## a-InGaZnO$_{4}$ model prepared by cooling at 270 K/ps, In atom (neighbours O at 2.05, 2.05, 2.13, 2.33 and 2.34 Å; nearest metal Zn at 2.91 Å; 7.47 Å from the defect) at an O vacancy holding one H (charge 0; as H on metal; the missing O was bonded to 1 In, 1 Ga and 1 Zn; nearest metals Zn at 1.4 Å, Ga at 2.0 Å, In at 3.0 Å, In at 3.2 Å and Ga at 3.3 Å)
DFT (r2SCAN) results
remark: not checked against measurements; a learned potential made the glass; it may ionize in a larger cell; this method's Ga and In couplings were 30 to 70% too small in two measured radicals; the isotropic part lacks core polarization; this form is never the stable one in HSE06
isotropic ¹¹⁵In hyperfine coupling: 127 MHz
principal ¹¹⁵In hyperfine value (smallest in size): 125 MHz
principal ¹¹⁵In hyperfine value (middle in size): 125 MHz
principal ¹¹⁵In hyperfine value (largest in size): 132 MHz